At the r²SCAN level, the (10-11) surface of Ti2SnO6 (space group P-31m) shows a specific surface energy of 0.95 J/m². At the r²SCAN level, the (2-1-12) surface of BiGaTeO6 (space group P312) shows a specific surface energy of 0.99 J/m². At the r²SCAN+rVV10 level, the (001) surface of HfSe2S (space group P21/m) shows a specific surface energy of 0.18 J/m². At the r²SCAN level, an Y₂SnTe(10-14) slab (space group R-3m) shows a specific surface energy of 0.60 J/m². According to r²SCAN, the (021) surface of Sr4Fe4O11 (space group Cmmm) (remark: may be polar) has a specific surface energy of 1.17 J/m². According to r²SCAN, a FeB₂(100) slab (space group Pnma) (non-spin-polarized) has a specific surface energy of 2.85 J/m². According to r²SCAN, a Cr₅Se₆S₂(01-11) slab (space group P-3m1) has a specific surface energy of 0.59 J/m². According to r²SCAN, a Ca₃SnN₃(3-2-12) slab (space group R-3) has a specific surface energy of 0.80 J/m². At the r²SCAN level, an orthorhombic Ni₃Sn₂(100) slab (non-spin-polarized) shows a specific surface energy of 1.50 J/m². According to r²SCAN+rVV10, the (20-21) surface of ErHSe (space group P-6m2) has a specific surface energy of 1.36 J/m². At the r²SCAN+rVV10 level, the (103) surface of Ga2TeS2 (space group I41md) shows a specific surface energy of 0.71 J/m². According to r²SCAN, a MgTi₄N₅(105) slab (space group Immm) has a specific surface energy of 1.40 J/m².